ordered Hf0.5Ti0.5Ge (space group R-3m, no. 166) was studied in PET-OMat-S (machine-learned potential), where its lowest ω_opt(Γ) (< 0 if imaginary) equals 146.1 cm⁻¹.

Within MACE-MPA-0 (machine-learned potential), WO3 (space group P-421m) (+1.5% uniaxial strain along [110]) (remark: doubtful) is found to have a lowest ω_opt(Γ) (< 0 if imaginary) of 13.53 cm⁻¹.

1T-SnSe2 was studied in PET-OMat-S+D3(BJ) (machine-learned potential), where its lowest ω_opt(Γ) (< 0 if imaginary) equals 118.8 cm⁻¹.

epsilon-FeSi was studied in SevenNet-0 (machine-learned potential), where its lowest ω_opt(Γ) (< 0 if imaginary) equals 111.4 cm⁻¹.

potassium copper titanium nitride (KCuTiN2) (space group P-4m2, no. 115) (biaxially strained by +0.5% in the (001) plane) was studied in PET-OMAD-S (machine-learned potential), where its lowest ω_opt(Γ) (< 0 if imaginary) equals 84.03 cm⁻¹.

Within PBE, ordered In0.5Al0.5N (space group R3m, no. 160) is found to have a lowest ω_opt(Γ) (< 0 if imaginary) of 141.3 cm⁻¹.

Within PBEsol, ordered In0.5Ga0.5P (space group P3m1, no. 156) (applied [1-100]–[11-20] shear of +3.6%) is found to have a lowest ω_opt(Γ) (< 0 if imaginary) of 59.51 cm⁻¹.

BN (space group P-6m2) (+1.5% uniaxial strain along [11-20]) was studied in LDA, where its lowest ω_opt(Γ) (< 0 if imaginary) equals 59.14 cm⁻¹.

Within SevenNet-l3i5 (machine-learned potential), strontium niobium zirconium oxide (Sr3NbZr2O9) (space group P4/mmm, no. 123) is found to have a lowest ω_opt(Γ) (< 0 if imaginary) of -63.94 cm⁻¹.

ordered Ga0.2Al0.8As (space group I-4, no. 82) was studied in PET-OMAD-S+D3(BJ) (machine-learned potential), where its lowest ω_opt(Γ) (< 0 if imaginary) equals 92.03 cm⁻¹.

copper titanium tungsten oxide (Cu2TiWO6) (space group R3, no. 146) was studied in PET-OMAD-S (machine-learned potential) (remark: doubtful), where its lowest ω_opt(Γ) (< 0 if imaginary) equals 49.46 cm⁻¹.

Within PET-OMat-S (machine-learned potential), IrRh2Al intermetallic (space group P4/mmm, no. 123) is found to have a lowest ω_opt(Γ) (< 0 if imaginary) of 114.4 cm⁻¹.

Within CHGNet 0.3.0+D3(BJ) (machine-learned potential), α-LiAlO2 (space group R-3m) (+0.8% uniaxial strain along [1-100]) is found to have a lowest ω_opt(Γ) (< 0 if imaginary) of 261.9 cm⁻¹.

indium gold aluminum phosphide (InAuAl2P4) (space group Pmm2, no. 25) was studied in PET-OMAD-S (machine-learned potential), where its lowest ω_opt(Γ) (< 0 if imaginary) equals 47.14 cm⁻¹.

ordered PbS0.5Se0.5 (space group P3m1, no. 156) was studied in WC (remark: doubtful), where its lowest ω_opt(Γ) (< 0 if imaginary) equals 33.92 cm⁻¹.

Within PBE, MgZnSSe (space group Pmm2, no. 25) (+2% strain along the [001] axis, no transverse cell relaxation) is found to have a lowest ω_opt(Γ) (< 0 if imaginary) of 84.14 cm⁻¹ and an average electronic part of the relative permittivity of 5.374.

Within r²SCAN, ZrSiC2 (space group R3m, no. 160) (+2.25% strain applied along the [0001] axis) is found to have a lowest ω_opt(Γ) (< 0 if imaginary) of 142.9 cm⁻¹.

Within revPBE, gallium arsenide (GaAs) ((001) plane strained biaxially by +3%, remaining dimensions unchanged) is found to have a lowest ω_opt(Γ) (< 0 if imaginary) of 231.9 cm⁻¹.

Zr2SiGe (space group Pmmm) (on the lattice of Ti2SiGe) was studied in PET-MAD-S 1.6 (machine-learned potential), where its lowest ω_opt(Γ) (< 0 if imaginary) equals 110.2 cm⁻¹.

Ta2NbVC3 (space group R3m) was studied in MACE-MPA-0 (machine-learned potential), where its lowest ω_opt(Γ) (< 0 if imaginary) equals 77.13 cm⁻¹.

gold silver telluride (AuAgTe4) (space group P2/c, no. 13) (+1.5% strain along the [010] axis, no transverse cell relaxation) was studied in r²SCAN, where its lowest ω_opt(Γ) (< 0 if imaginary) equals 41.09 cm⁻¹.

Within PBE, MgZnO2 (space group P4/mmm) is found to have a lowest ω_opt(Γ) (< 0 if imaginary) of 181.2 cm⁻¹ and an average electronic part of the relative permittivity of 4.308.

Within Stillinger-Weber (force field), Hg6STe5 (space group Cm, no. 8) is found to have a lowest ω_opt(Γ) (< 0 if imaginary) of 36.58 cm⁻¹.

A two-dimensional (2D) nanosheet of copper tungsten sulfide (Cu2WS4) (uniaxial strain of +2% in the sheet plane, transverse to the shortest primitive vector) was studied in PBEsol, where its lowest ω_opt(Γ) (< 0 if imaginary) equals 95.26 cm⁻¹.

Ga2BAs3 (space group Imm2, no. 44) (biaxially strained by -1% in the (010) plane) was studied in PBE, where its lowest ω_opt(Γ) (< 0 if imaginary) equals 74.18 cm⁻¹.

Within r²SCAN, SrB6 (space group Pm-3m) (on the lattice of LaB6) is found to have a lowest ω_opt(Γ) (< 0 if imaginary) of 181.0 cm⁻¹.

Ag4FCl3 (space group P4/mmm) was studied in PBEsol, where its lowest ω_opt(Γ) (< 0 if imaginary) equals 13.70 cm⁻¹.

Within MACE-MPA-0 (machine-learned potential), LiSbTe2 (space group P-3m1, no. 164) (-3% strain applied along the [0001] axis) is found to have a lowest ω_opt(Γ) (< 0 if imaginary) of 64.56 cm⁻¹.

rutile TiO2 (space group P42/mnm, no. 136) (biaxially strained by -0.75% in the (001) plane) was studied in Buckingham (force field), where its lowest ω_opt(Γ) (< 0 if imaginary) equals 131.1 cm⁻¹.

Within MACE-MPA-0+D3(BJ) (machine-learned potential), indium gallium arsenide (InGa5As6) (space group P3m1, no. 156) (-1% strain applied along the [0001] axis) is found to have a lowest ω_opt(Γ) (< 0 if imaginary) of 31.62 cm⁻¹.

Within PET-OMat-S (machine-learned potential), Fe3Co3Ni2 intermetallic (space group Pmmm, no. 47) is found to have a lowest ω_opt(Γ) (< 0 if imaginary) of 136.4 cm⁻¹.

Within r²SCAN, SnGeSeTe (space group Pmm2) (+1.5% biaxial strain in the (001) plane) is found to have a lowest ω_opt(Γ) (< 0 if imaginary) of -40.07 cm⁻¹.